DFT results

DFT (PBE) run on W2SiGe3 (Amm2), (010) surface, 4.7 Å film finished: density of states within about 0.2 eV of the Fermi energy = 0.621 states/eV per atom
DFT (PBE) run on WC-type TaC (P-6m2), (11-20) surface, 4.5 Å film finished: density of states within about 0.2 eV of the Fermi energy = 0.528 states/eV per atom
DFT-LDA run on tetragonal Ir1 O2 (No. 136), (001) face, 7.9 Å film finished: density of states within about 0.2 eV of the Fermi energy = 0.861 states/eV per atom
DFT (PBE) run on orthorhombic Ge1 Ni3 Si2 (No. 59), (001) face, 14.3 Å film finished: density of states within about 0.2 eV of the Fermi energy = 0.241 states/eV per atom
rev-vdW-DF2 run on rhombohedral Pt1 Te1 (No. 166) finished: density of states within about 0.2 eV of the Fermi energy = 0.487 states/eV per atom, ⟨vF⟩ = 7.723 10⁵ m/s
DFT (PBE) run on Hf2GaSi (Pmn21) finished: density of states within about 0.2 eV of the Fermi energy = 0.452 states/eV per atom
DFT (PBEsol) run on Au3In (I4/mmm), (100) surface, 8.3 Å film (remark: doubtful) finished: density of states within about 0.2 eV of the Fermi energy = 0.341 states/eV per atom
DFT (PBEsol) run on orthorhombic Ir1 Ni1 Si2 (No. 25), (110) face, 4.5 Å film finished: density of states within about 0.2 eV of the Fermi energy = 0.551 states/eV per atom